{"formula": "TiSiC2", "sg": "P3m1", "case": "+2% biaxial strain in the (0001) plane", "xc": "r²SCAN", "remark": "without LO-TO splitting", "highest Γ-point phonon frequency [cm-1]": 828}
{"formula": "AlHf2N3Ti2", "sg": "P-3m1, #164", "xc": "GGA-PBEsol", "calculated bandgap energy [eV]": 0.00}
{"formula": "AsFe2I", "case": "2D slab", "xc": "rSCAN", "net magnetization [μB per atom]": 1.41}
{"formula": "tin(II) oxide (SnO)", "sg": "Cmce, #64", "xc": "HSE", "calculated bandgap energy [eV]": 2.14, "experiment": "SnO (P4/nmm): band gap = 0.7 eV"}
{"formula": "Mo4GaSe8", "sg": "F-43m", "xc": "GGA-PBEsol", "maximum site-projected spin moment [Bohr magnetons]": 0.172}
{"formula": "B2 HfRu", "sg": "Pm-3m", "xc": "GGA-PBEsol", "density of states within about 0.2 eV of the Fermi energy [states/eV per atom]": 0.216}
{"formula": "N3TiZr2", "sg": "P21/m, #11", "case": "under biaxial strain of -2% in the (010) plane", "xc": "GGA-PBEsol", "largest Ti–ligand distance in the first coordination shell [Å]": 2.179, "relative change in the (010) interplanar spacing [%]": 1.410}
{"formula": "CoFe2Ni2", "sg": "I4mm, #107", "xc": "revTPSS", "calculated bandgap energy [eV]": 0.00}
{"formula": "GdKO2", "sg": "R-3m, #166", "xc": "r²SCAN", "net magnetization [μB per atom]": 1.75}
{"formula": "YScInN3", "sg": "Imm2", "xc": "PET-OMAD-S (machine-learned potential)", "average volume per atom [Å³/atom]": 12.7}
{"formula": "Mg2InGa3O8", "sg": "R-3m", "xc": "GGA-PBEsol", "conduction-band effective mass [m_0]": 0.27}
{"formula": "ordered Hf0.75Zr0.25Se2", "sg": "Amm2, #38", "xc": "r²SCAN", "calculated direct band gap [eV]": 0.613}